{"compound": "PdPtGe2Se2", "space_group": "P21", "method": "DFT (LDA)", "ΔE_f [eV per atom]": -0.53}
{"compound": "Mo2ReP3", "space_group": "P-62m", "method": "DFT-r2SCAN", "ΔE_f [eV per atom]": -0.56}